crystal  symmetry  case  theory  remark  result
wurtzite GaN doped with 50% Gd on the cation sites  -  stress-free, Ga24Gd24N48 SQS supercell, one configuration  DFT-PBEsol  not checked against measurements  unit-cell dimension a 3.575 angstrom; c lattice parameter 5.281 angstrom
Cl/Si(001)-(2×1)  -  reaction PH3(g) + Cl* → PH2* + HCl(g) (exchange with a surface group; the two bonds swap partners) at a surface Si atom, surface supercell of 2.36 nm²  rev-vdW-DF2//r2SCAN+rVV10  not checked against measurements  binding energy before reaction (negative if bound) -0.12 eV; ΔE_rxn from the separated reactants to the separated products 0.42 eV; energy change from separated reactants to products still adsorbed on the surface 0.72 eV
Co(SiF3)(CO)4(s)  -  molecular crystal, space group Cmce, 4 formula units per primitive cell  r2SCAN-D4//rev-vdW-DF2  the same calculation in rev-vdW-DF2 missed its lab check on differences between like compounds; melting and decomposition are ignored; this method overstates metal-organics' vapor pressures, on average over tenfold  decimal logarithm of the saturated vapour pressure in Pa at -75 °C -1.4; decimal logarithm of the saturated vapour pressure in Pa at -25 °C 1.9; decimal logarithm of the saturated vapour pressure in Pa at 25 °C 4.2; sublimation temperature at 1 Torr vapor pressure 251 K
5-layer stack of WSe2 in AbA BcB CaC AcA CbC stacking  -  stacking listed bottom to top, anions in uppercase  rev-vdW-DF2 with spin-orbit coupling  not checked against measurements  calculated band gap Eg 0.89 eV
amorphous InGaZnO4 surface with OH at an areal density of 6.9 nm⁻²  -  Si atom (in SiH3; bonded to 3 H, and to O of the surface) of the adsorbed product of the step O-H* + SiH3(NiPr2) → O-SiH3* + HNiPr2, coverage 0.86 × 10¹⁴ cm⁻²  r2SCAN+rVV10  one small patch, and a learned potential made the glass; the surface is metastable, as it has a lower form; the product may have lower forms  shortest Si–H bond length 1.48 angstrom; length of the longest silicon–hydrogen bond 1.50 angstrom; bond length between adsorbate Si and surface O 1.62 angstrom; z − z(top heavy atom of the adsorbate-free surface) 0.2 angstrom
pre-reactive complex for the silylation reaction RhCl(PF3)2 + Si2H6 → Rh(SiH3)(PF3)2 + SiH3Cl in the gas phase  -  in the singlet electronic state  ωB97X-D3(BJ)  -  Rh–Cl distance (bond broken in the reaction) 2.34 angstrom; Mayer bond index of the Rh-Cl bond that the reaction cleaves 0.82; breaking Si–Si bond length 2.82 angstrom; bond order (Mayer) of the cleaving Si–Si bond 0.20; rhodium–silicon distance for the bond that the reaction forms 2.32 angstrom; Rh-Si Mayer bond order (bond formed by the reaction) 0.91
La5Ru2  C2/c  r2SCAN structure, axes b < c < a  r2SCAN + spin-orbit coupling + Boltzmann transport with a constant mean free path  not checked against measurements  orbital contribution to the transverse MR ratio (3-axis avg., B·λ = 100 T·nm) 5.4 %; orbital contribution to the transverse MR ratio (3-axis avg., B·λ = 1000 T·nm) 120 %; longitudinal orbital magnetoresistance Δρ/ρ at Bℓ = 100 T nm, averaged over three axes 2.7 %; longitudinal orbital magnetoresistance Δρ/ρ at Bℓ = 1000 T nm, averaged over three axes 40 %
AlN(10-10), with one NH2 on each top Al and one H on each top N  -  reaction N-AlMe(OiPr)* + H → N-AlMe* + iPrOH (ligand's removal by a hydrogen atom; following N-H* + AlMe2(OiPr) → N-AlMe(OiPr)* + CH4; the grafted Al is bonded to one N and one NH2 of the surface), 0.93 nm² cell  HSE06-D3(BJ)//r2SCAN+rVV10  not checked against measurements  binding energy before reaction (negative if bound) -0.14 eV; ΔE_rxn from the separated reactants to the separated products 0.67 eV; energy change from separated reactants to products still adsorbed on the surface 0.49 eV; E_des (product) 0.18 eV
SH_Se substitutional complex in monolayer 1T-PtSe2 without substrate  -  -  r2SCAN+rVV10  a lower bound, as the guest's own compounds aren't counted; not checked against measurements  formation energy when neutral (Pt-rich, with S from α-S and H from H2 gas) 0.17 eV; formation energy when neutral (Se-rich, with S from α-S and H from H2 gas) 0.70 eV
the gas-phase reaction SiPh(OMe)3 → SiPh(OMe)2 + OMe  -  -  a collision-limit estimate on r2SCAN-D4//PBE0-D3(BJ)  not checked against measurements  upper limit of log10 k∞ (k∞ in s⁻¹) at 200 °C -33.1; upper limit of log10 k∞ (k∞ in s⁻¹) at 300 °C -23.9; upper limit of log10 k∞ (k∞ in s⁻¹) at 400 °C -17.5
gas-phase reaction MoCp2 + HOSiH2OSiH2OH → MoH(OSiH2OSiH2OH)Cp2  -  second reactant: a molecular model of a pair of neighbouring silanols; surface modeled: silica  ωB97X-D3(BJ)  -  H···O distance for the cleaved bond in the product 2.44 angstrom; H-O Mayer BO (cleaved bond, product) 0.00; d(Mo–H) of the new bond in the product 1.66 angstrom; MBO of the newly formed Mo–H bond in the product 0.82; d(Mo–O) of the new bond in the product 2.07 angstrom; MBO of the newly formed Mo–O bond in the product 0.56
bare (111)-oriented iridium surface  -  N atom (in C6H18N3Si; bonded to 2 C and Si, and to Ir of the surface; one of 2 alike) of reacted SiH(NMe2)3 (split into C6H18N3Si (on Ir) and H (on Ir)), coverage 0.98 × 10¹⁴ cm⁻²  RPBE ΔSCF on r2SCAN+rVV10 geometries  its lab check passed, but had no case like this; other products may be lower  N 1s core-level binding energy relative to EF (calibrated against one experimental peak) 399.15 eV
the aqueous cleavage of the Hf-N bond of Hf(OH)3-NH2 (a cluster model of the oxidised surface of a nitride of Hf) by HF with H3O⁺  -  3 further explicit waters, etchant at 1 mol/L, its parts already together, a path on which the metal first binds the new group  ωB97M-V/SMD//B3LYP-D4  this method missed its lab check; the metal has fewer neighbors than in many solids, so may react far more easily than its film; the metal may hold too few waters; ωB97M-V's barriers on metals are below measured ones  activation free energy at 25 °C (largest rise from the reactants or any earlier minimum) 57.2 kJ/mol; log₁₀(k_TST/s⁻¹) per bond (25 °C, [preassociated etchant] = 1 M) 2.8
Mo(110) with one threefold-site O atom per two top-layer Mo atoms (2×1 periodicity)  -  B atom (in BH2; bonded to 2 H, and to O of the surface) of reacted B2H6 (split into B2H5 (on Mo and O) and H (on Mo)), coverage 0.89 × 10¹⁴ cm⁻²  PBEsol ΔSCF on r2SCAN+rVV10 geometries  not checked against measurements; other products may be lower  ΔBE(B 1s) vs. B bonded to 4 H and B in B2H6(g) after adding Φ of the adsorbate-free surface -1.95 eV
3C-silicon carbide  F-43m, #216  O dopant on a C site, charge state +1, 1 unpaired electron, free-carrier scattering neglected  HSE06 (partly with r2SCAN force constants) + T-matrix and Boltzmann transport  the same calculation in r2SCAN missed its lab check on dopants that give free carriers; the defect's scattering is probably a little low; leaves out scattering by the defect's spin or reorientation  defect density threshold for 10% suppression of κph at room temperature 3.9e+18 per cm³; defect density threshold for 50% suppression of κph at room temperature 1.1e+20 per cm³
encounter complex in the gas-phase formation of MoO(OSiH3)(OH)Br2 from MoO2Br2 and SiH3OH  -  singlet; second reactant: a molecular model of a lone silanol, in its smallest model; surface modeled: silica  r2SCAN-D4//ωB97X-D3(BJ)  not checked against measurements  ΔH(298 K) relative to separated reactants -27.2 kJ/mol